SrPd12P6 in R-3m was studied in r2SCAN, where its free-carrier plasma energy without interband screening equals 2.00 eV, its lowest plasmon energy equals 17.50 eV, its negative of the ratio of the real to the imaginary part of the permittivity at 633 nm equals 0.13, its solar absorptivity of the opaque material equals 47 %, its T_vis of a 10 nm film equals 37 % and its energy width ΔE of the hyperbolic window equals 0.00 eV.
Within r2SCAN, Nb2Pd9Te in P4/mmm is found to have a free-carrier plasma energy without interband screening of 2.72 eV, a lowest bare plasma energy over all polarisations of 2.10 eV, a lowest plasmon energy of 11.71 eV, a solar absorptivity of the opaque material of 40 %, a T_vis of a 10 nm film of 14 % and an energy width ΔE of the hyperbolic window of 0.00 eV.